[PBEsol (partly with r²SCAN force constants) + T-matrix and Boltzmann transport] 3C-SiC (F-43m, no. 216), Pt dopant on a C site (Pt_{C}), charge +1, 1 unpaired electron, no free-carrier scattering, 1e20 defects/cm³, 300 K, relaxation-time approximation (remark: the same calculation in r2SCAN missed its lab check on dopants that give free carriers; the defect's scattering is probably a little low; leaves out scattering by the defect's spin or reorientation; from a small supercell, whose images affect the defect strongly; rough, as it relaxed to another structure than r2SCAN's; that move may be an artifact of one k-point; rough, as its distortion may be an artifact of one k-point): upper cutoff frequency for 50% of the cumulative phonon thermal conductivity = 5.8 THz, phonon MFP Λ at κ_cum/κL = 50% = 120 nm
[r²SCAN + T-matrix and Boltzmann transport] C (Fd-3m), interstitial B, charge -1, no free-carrier scattering, 1e20 defects/cm³, 300 K, relaxation-time approximation (remark: this method missed its lab check on dopants that give free carriers): upper cutoff frequency for 50% of the cumulative phonon thermal conductivity = 5.9 THz, phonon MFP Λ at κ_cum/κL = 50% = 1700 nm
[PBEsol (partly with r²SCAN force constants) + T-matrix and Boltzmann transport] bixbyite In2O3, Au dopant on an In site (Au_{In}), S6-symmetric In site, charge +2, no free-carrier scattering, 1e20 defects/cm³, 300 K, relaxation-time approximation (remark: the same calculation in r2SCAN missed its lab check on dopants that give free carriers; the defect's scattering is probably a little low): upper cutoff frequency for 50% of the cumulative phonon thermal conductivity = 1.4 THz, phonon MFP Λ at κ_cum/κL = 50% = 120 nm
[r²SCAN + T-matrix and Boltzmann transport] periclase (MgO), As dopant on an O site (As_{O}), charge +1, 2 unpaired electrons, no free-carrier scattering, 1e20 defects/cm³, 300 K, relaxation-time approximation (remark: this method missed its lab check on dopants that give free carriers; the defect's scattering is probably a little low; leaves out scattering by the defect's spin or reorientation): upper cutoff frequency for 50% of the cumulative phonon thermal conductivity = 5.7 THz, phonon MFP Λ at κ_cum/κL = 50% = 24 nm
[HSE06 (partly with r²SCAN force constants) + T-matrix and Boltzmann transport] GaInZnO4 (R3m, no. 160), Li dopant on an In site (Li_{In}), ordered model, charge -2, no free-carrier scattering, 1e20 defects/cm³, 300 K, relaxation-time approximation (remark: the same calculation in r2SCAN missed its lab check on dopants that give free carriers; the defect's scattering is probably a little low; the real, disordered material conducts heat much less well; rough, as an atom is too loosely held to be harmonic): upper cutoff frequency for 50% of the cumulative phonon thermal conductivity = 1.4 THz, phonon MFP Λ at κ_cum/κL = 50% = 240 nm
[r²SCAN + T-matrix and Boltzmann transport] zinc blende InP (F-43m, no. 216), Mn dopant on an In site (Mn_{In}), charge -1, 5 unpaired electrons, no free-carrier scattering, 1e20 defects/cm³, 300 K, relaxation-time approximation (remark: this method missed its lab check on dopants that give free carriers; the defect's scattering is probably a little low; leaves out scattering by the defect's spin or reorientation; the change in the bonds probably reaches beyond the atoms calculated): upper cutoff frequency for 50% of the cumulative phonon thermal conductivity = 1.3 THz, phonon MFP Λ at κ_cum/κL = 50% = 530 nm